DFT results

With r2SCAN, we obtain for IrPZr (space group P2$_1$/m) a Re ε$_r$ at 633 nm wavelength of 15 and a dielectric loss factor ε″ at 633 nm wavelength of 24.
Calculations on YRh4Sn (space group F-43m) with r2SCAN yield a Re ε$_r$ at 633 nm wavelength of -18 and a dielectric loss factor ε″ at 633 nm wavelength of 31.
With r2SCAN, we obtain for BaAg5Sn2 (space group Immm) a Re ε$_r$ at 633 nm wavelength of -5.4 and a dielectric loss factor ε″ at 633 nm wavelength of 15.
With r2SCAN+rVV10, we obtain for AlAuSe$_2$ (space group P2$_1$/m) a Re ε$_r$ at 633 nm wavelength of 3.9 and a dielectric loss factor ε″ at 633 nm wavelength of 3.0.
Calculations on MnSnTi (space group P6$_3$/mmc) with r2SCAN yield a Re ε$_r$ at 633 nm wavelength of 4.7 and a dielectric loss factor ε″ at 633 nm wavelength of 17.
Calculations on SeTe (space group I4/mmm) with r2SCAN+rVV10 yield a Re ε$_r$ at 633 nm wavelength of -37 and a dielectric loss factor ε″ at 633 nm wavelength of 17.
Calculations on As$_4$Cu$_3$Sr$_2$Zn (space group P$\bar{4}$m2) with r2SCAN yield a Re ε$_r$ at 633 nm wavelength of 9.2 and a dielectric loss factor ε″ at 633 nm wavelength of 7.3.
Calculations on Y4Pt3Cu (space group Pm) with r2SCAN yield a Re ε$_r$ at 633 nm wavelength of -2.0 and a dielectric loss factor ε″ at 633 nm wavelength of 12.